Simulation summary

Compound; Case; Functional; Remark; log₁₀ of the uptake selectivity ratio, TiN(100) over Si3N4, at 150 °C; log₁₀ of the uptake selectivity ratio, TiN(100) over Si3N4, at 250 °C; log₁₀ of the uptake selectivity ratio, TiN(100) over Si3N4, at 350 °C
bare TiN(100) versus amorphous Si3N4 with 4.3 NH2 and 4.3 NH per nm²; initial uptake of bis(cyclopentadienyl)nickel with no inhibitor, precursor at 10 Pa; transition-state theory on optB88-vdW//r2SCAN+rVV10 (no better than guessing on published processes); "r2SCAN+rVV10 missed its lab check on sticking probabilities; first steps on ideal surfaces, not a film's selectivity; one patch of a glass that a learned potential made; the slab has a lower form; this approach missed its lab check on selectivity; uptake on Si3N4 may be too low; uptake on TiN(100) may be too high"; 10.1; 9.4; 8.9